Calculated properties

According to HSE06 (relaxed in HSE06), H interstitial defect in a low-density amorphous InGaZnO₄ network (4.75 g cm⁻³) (number of atoms: 168, sample index: 6, Fermi level: CBM, reference: ½H₂) (remark: a learned potential made the glass; the activation energy is too high, to judge by measurements) has a lowest formation energy plus long-range migration barrier (charge +1) of 0.52 eV.